Simulation summary

When Y,Sc-codoped polar orthorhombic (Pca2_1) Hf<sub>0.5</sub>Zr<sub>0.5</sub>O<sub>2</sub> with Y on 3.12% and Sc on 3.12% of the cation sites and compensating vacancies on 1.56% of the O sites (stress-free, single Hf<sub>15</sub>Zr<sub>15</sub>YScO<sub>63</sub> special quasirandom structure, collective polarization reversal through the nonpolar tetragonal intermediate) is calculated with LDA (remark: the same calculation in r2SCAN+rVV10 missed its lab check; real films switch at far lower fields), the homogeneous-switching coercive field from the path's steepest slope, forward is 10.5 MV/cm and the homogeneous-switching coercive field from the path's steepest slope, backward is 10.1 MV/cm.
We ran LDA on wurtzite AlN alloyed with Sc at 25% of the cation sites (stress-free, one Al<sub>36</sub>Sc<sub>12</sub>N<sub>48</sub> SQS, homogeneous ferroelectric reversal along the path through the layered-hexagonal nonpolar reference) (remark: the same calculation in r2SCAN+rVV10 missed its lab check; real films switch at far lower fields) and found that its homogeneous-switching coercive field from the path's steepest slope, forward is 13.1 MV/cm and its homogeneous-switching coercive field from the path's steepest slope, backward is 12.6 MV/cm.
We ran r²SCAN+rVV10 on Gd,Ga-codoped polar orthorhombic (Pca2_1) Hf<sub>0.5</sub>Zr<sub>0.5</sub>O<sub>2</sub> with Gd on 6.25% and Ga on 6.25% of the cation sites and compensating vacancies on 3.12% of the O sites (cell relaxed to zero stress, single Hf<sub>14</sub>Zr<sub>14</sub>Gd<sub>2</sub>Ga<sub>2</sub>O<sub>62</sub> SQS, all units switched together through Pbcm, oxygen penetrating the cation planes) (remark: this method missed its lab check; includes an atom's hop to another site; real films switch at far lower fields) and found that its homogeneous-switching coercive field from the path's steepest slope, forward is 19.8 MV/cm and its homogeneous-switching coercive field from the path's steepest slope, backward is 15.4 MV/cm.
When polar orthorhombic (Pca21) HfO2 with Y on 3.12% of the cation sites, Sc on 3.12% of the cation sites and compensating vacancies on 1.56% of the O sites (stress-free, one quasi-random Hf30YScO63 cell, uniform polarization reversal through the tetragonal structure) is calculated with r2SCAN (remark: the same calculation in r2SCAN+rVV10 missed its lab check; real films switch at far lower fields), the homogeneous-switching coercive field from the path's steepest slope, forward is 15.6 MV/cm and the homogeneous-switching coercive field from the path's steepest slope, backward is 14.5 MV/cm.
When wurtzite Al<sub>0.67</sub>Sc<sub>0.33</sub>N alloyed with La at 8.33% of the cation sites (uniform switching path through layered-hexagonal, (0001) film, ε<sub>biax</sub> = +3%, one quasirandom Al<sub>28</sub>Sc<sub>16</sub>La<sub>4</sub>N<sub>48</sub> cell) is calculated with PBEsol (remark: the same calculation in r2SCAN+rVV10 missed its lab check; real films switch at far lower fields), the homogeneous-switching coercive field from the path's steepest slope, forward is 12.9 MV/cm and the homogeneous-switching coercive field from the path's steepest slope, backward is 13.1 MV/cm.
We ran r²SCAN+rVV10 on polar orthorhombic HfO<sub>2</sub> with Si substituting for 6.25% of the cations (cell relaxed to zero stress, single Hf<sub>30</sub>Si<sub>2</sub>O<sub>64</sub> SQS, all units switched together through Pbcm, oxygen penetrating the cation planes) (remark: this method missed its lab check; real films switch at far lower fields) and found that its homogeneous-switching coercive field from the path's steepest slope, forward is 20.3 MV/cm and its homogeneous-switching coercive field from the path's steepest slope, backward is 20.2 MV/cm.
When ZrO<sub>2</sub>:(Y,Ta) in the polar Pca2₁ phase, on 6.25% and 6.25% of cation sites respectively ((001)-oriented film at +2% epitaxial strain, biaxial, one Zr<sub>28</sub>Y<sub>2</sub>Ta<sub>2</sub>O<sub>64</sub> special quasirandom structure, uniform switching in which polar layers become spacers and vice versa) is calculated with PBEsol (remark: the same calculation in r2SCAN+rVV10 missed its lab check; real films switch at far lower fields), the homogeneous-switching coercive field from the path's steepest slope, forward is 22.7 MV/cm and the homogeneous-switching coercive field from the path's steepest slope, backward is 30.8 MV/cm.
When polar orthorhombic ZrO<sub>2</sub> with Ge substituting for 6.25% of the cations ((111)-oriented film at +2% epitaxial strain, biaxial, one Zr<sub>30</sub>Ge<sub>2</sub>O<sub>64</sub> special quasirandom structure, uniform switching in which polar layers become spacers and vice versa) is calculated with r2SCAN (remark: the same calculation in r2SCAN+rVV10 missed its lab check; the polar phase is strongly distorted; real films switch at far lower fields), the homogeneous-switching coercive field from the path's steepest slope, forward is 3.0 MV/cm and the homogeneous-switching coercive field from the path's steepest slope, backward is 3.0 MV/cm.
When Ca-Si co-doped wurtzite AlN with 8.33% Ca and 8.33% Si on the cation sites (uniform switching path through layered-hexagonal, (0001) film, ε<sub>biax</sub> = +2%, one quasirandom Al<sub>40</sub>Ca<sub>4</sub>Si<sub>4</sub>N<sub>48</sub> cell) is calculated with LDA (remark: the same calculation in r2SCAN+rVV10 missed its lab check; real films switch at far lower fields), the homogeneous-switching coercive field from the path's steepest slope, forward is 29.1 MV/cm and the homogeneous-switching coercive field from the path's steepest slope, backward is 29.3 MV/cm.
When Y-substituted polar orthorhombic Hf<sub>0.5</sub>Zr<sub>0.5</sub>O<sub>2</sub> with Y on 6.25% of cation sites and 1.56% of the O sites vacant to compensate it ((111)-oriented film at -1% epitaxial strain, biaxial, one Hf<sub>15</sub>Zr<sub>15</sub>Y<sub>2</sub>O<sub>63</sub> special quasirandom structure, uniform switching in which polar layers become spacers and vice versa) is calculated with r²SCAN+rVV10 (remark: this method missed its lab check; real films switch at far lower fields), the homogeneous-switching coercive field from the path's steepest slope, forward is 10.3 MV/cm and the homogeneous-switching coercive field from the path's steepest slope, backward is 8.5 MV/cm.
When wurtzite Al0.67Sc0.33N with Lu on 2.08% of the cation sites (stress-free, one quasi-random Al31Sc16LuN48 cell, uniform polarization reversal through the layered hexagonal structure) is calculated with r2SCAN (remark: the same calculation in r2SCAN+rVV10 missed its lab check; real films switch at far lower fields), the homogeneous-switching coercive field from the path's steepest slope, forward is 13.2 MV/cm and the homogeneous-switching coercive field from the path's steepest slope, backward is 13.4 MV/cm.
We ran LDA on polar orthorhombic (Pca21) ZrO2 with Ba on 3.12% of the cation sites and compensating vacancies on 1.56% of the O sites ((111) film at -2% biaxial strain, one quasi-random Zr31BaO63 cell, uniform polarization reversal with oxygen crossing the cation planes, through Pbcm) (remark: the same calculation in r2SCAN+rVV10 missed its lab check; real films switch at far lower fields) and found that its homogeneous-switching coercive field from the path's steepest slope, forward is 14.6 MV/cm and its homogeneous-switching coercive field from the path's steepest slope, backward is 18.0 MV/cm.
When ZrO<sub>2</sub>:(Gd,Ta) in the polar Pca2₁ phase, on 6.25% and 6.25% of cation sites respectively (stress-free, single Zr<sub>28</sub>Gd<sub>2</sub>Ta<sub>2</sub>O<sub>64</sub> special quasirandom structure, collective polarization reversal through the nonpolar tetragonal intermediate) is calculated with LDA (remark: the same calculation in r2SCAN+rVV10 missed its lab check; probably an upper bound; real films switch at far lower fields), the homogeneous-switching coercive field from the path's steepest slope, forward is 9.4 MV/cm and the homogeneous-switching coercive field from the path's steepest slope, backward is 9.6 MV/cm.
When wurtzite AlN alloyed with B at 4.17% of the cation sites (uniform switching path through layered-hexagonal, (0001) film, ε<sub>biax</sub> = -1%, one quasirandom Al<sub>46</sub>B<sub>2</sub>N<sub>48</sub> cell) is calculated with PBEsol (remark: the same calculation in r2SCAN+rVV10 missed its lab check; real films switch at far lower fields), the homogeneous-switching coercive field from the path's steepest slope, forward is 39.2 MV/cm and the homogeneous-switching coercive field from the path's steepest slope, backward is 39.2 MV/cm.
When Hf<sub>0.5</sub>Zr<sub>0.5</sub>O<sub>2</sub>:(In,Ta) in the polar Pca2₁ phase, on 3.12% and 3.12% of cation sites respectively (stress-free, one SQS (Hf<sub>15</sub>Zr<sub>15</sub>InTaO<sub>64</sub>), homogeneous switching, polar layers become spacers and spacers become polar) is calculated with r²SCAN+rVV10 (remark: this method missed its lab check; another path to the same state is lower; real films switch at far lower fields), the homogeneous-switching coercive field from the path's steepest slope, forward is 14.9 MV/cm and the homogeneous-switching coercive field from the path's steepest slope, backward is 15.3 MV/cm.
We ran r2SCAN on Cr-substituted polar orthorhombic ZrO<sub>2</sub> with Cr on 12.5% of cation sites and 3.12% of the O sites vacant to compensate it (stress-free, one SQS (Zr<sub>28</sub>Cr<sub>4</sub>O<sub>62</sub>), homogeneous switching, polar layers become spacers and spacers become polar) (remark: the same calculation in r2SCAN+rVV10 missed its lab check; real films switch at far lower fields) and found that its homogeneous-switching coercive field from the path's steepest slope, forward is 12.0 MV/cm and its homogeneous-switching coercive field from the path's steepest slope, backward is 16.4 MV/cm.
When Sn-doped polar orthorhombic (Pca2_1) HfO<sub>2</sub> with Sn on 6.25% of the cation sites and uncompensated vacancies on 3.12% of the O sites (stress-free, single Hf<sub>30</sub>Sn<sub>2</sub>O<sub>62</sub> special quasirandom structure, collective polarization reversal through the nonpolar tetragonal intermediate) is calculated with PBEsol (remark: the same calculation in r2SCAN+rVV10 missed its lab check; the tetragonal structure is distorted; real films switch at far lower fields), the homogeneous-switching coercive field from the path's steepest slope, forward is 15.3 MV/cm and the homogeneous-switching coercive field from the path's steepest slope, backward is 9.2 MV/cm.
When wurtzite GaN alloyed with Y at 33.3% of the cation sites (uniform switching path through layered-hexagonal, (0001) film, ε<sub>biax</sub> = -3%, one quasirandom Ga<sub>32</sub>Y<sub>16</sub>N<sub>48</sub> cell) is calculated with r²SCAN+rVV10 (remark: this method missed its lab check; real films switch at far lower fields), the homogeneous-switching coercive field from the path's steepest slope, forward is 39.8 MV/cm and the homogeneous-switching coercive field from the path's steepest slope, backward is 40.6 MV/cm.
We ran r²SCAN+rVV10 on HfO<sub>2</sub>:(La,Mo) in the polar Pca2₁ phase, on 6.25% and 3.12% of cation sites respectively (cell relaxed to zero stress, single Hf<sub>29</sub>La<sub>2</sub>MoO<sub>64</sub> SQS, all units switched together through Pbcm, oxygen penetrating the cation planes) (remark: this method missed its lab check; real films switch at far lower fields) and found that its homogeneous-switching coercive field from the path's steepest slope, forward is 17.4 MV/cm and its homogeneous-switching coercive field from the path's steepest slope, backward is 17.3 MV/cm.
We ran PBEsol on the ferroelectric orthorhombic phase of ZrO<sub>2</sub> with 6.25% Ce on cation sites, the dopants filling neighbouring cation layers perpendicular to [010] one after another (Pbcm-mediated uniform switching, O displaced through the metal planes, Zr<sub>30</sub>Ce<sub>2</sub>O<sub>64</sub> supercell, no external stress) (remark: the same calculation in r2SCAN+rVV10 missed its lab check; real films switch at far lower fields) and found that its homogeneous-switching coercive field from the path's steepest slope, forward is 14.1 MV/cm and its homogeneous-switching coercive field from the path's steepest slope, backward is 14.0 MV/cm.
When polar orthorhombic ZrO<sub>2</sub> with Ti substituting for 6.25% of the cations ((111)-oriented film at -1% epitaxial strain, biaxial, one Zr<sub>30</sub>Ti<sub>2</sub>O<sub>64</sub> special quasirandom structure, uniform switching in which polar layers become spacers and vice versa) is calculated with r2SCAN (remark: the same calculation in r2SCAN+rVV10 missed its lab check; real films switch at far lower fields), the homogeneous-switching coercive field from the path's steepest slope, forward is 8.8 MV/cm and the homogeneous-switching coercive field from the path's steepest slope, backward is 8.6 MV/cm.
We ran r2SCAN on hexagonal wurtzite GaN with 8.33% anion-site As doping (free of stress, Ga<sub>48</sub>N<sub>44</sub>As<sub>4</sub> per cell, coherent 180° polarization switching through the hexagonal layered form) (remark: the same calculation in r2SCAN+rVV10 missed its lab check; real films switch at far lower fields) and found that its homogeneous-switching coercive field from the path's steepest slope, forward is 40.0 MV/cm and its homogeneous-switching coercive field from the path's steepest slope, backward is 39.9 MV/cm.
When polar orthorhombic Hf<sub>0.5</sub>Zr<sub>0.5</sub>O<sub>2</sub> with Ge substituting for 6.25% of the cations (biaxially strained (-3%) (001) film, single Hf<sub>15</sub>Zr<sub>15</sub>Ge<sub>2</sub>O<sub>64</sub> SQS, coherent polarization reversal through the tetragonal structure) is calculated with r²SCAN+rVV10 (remark: this method missed its lab check; real films switch at far lower fields), the homogeneous-switching coercive field from the path's steepest slope, forward is 14.7 MV/cm and the homogeneous-switching coercive field from the path's steepest slope, backward is 14.7 MV/cm.
We ran PBEsol on Gd-substituted polar orthorhombic HfO<sub>2</sub> with Gd on 6.25% of cation sites and 1.56% of the O sites vacant to compensate it (stress-free, one SQS (Hf<sub>30</sub>Gd<sub>2</sub>O<sub>63</sub>), homogeneous switching, polar layers become spacers and spacers become polar) (remark: the same calculation in r2SCAN+rVV10 missed its lab check; another path to the same state is lower; real films switch at far lower fields) and found that its homogeneous-switching coercive field from the path's steepest slope, forward is 16.1 MV/cm and its homogeneous-switching coercive field from the path's steepest slope, backward is 13.2 MV/cm.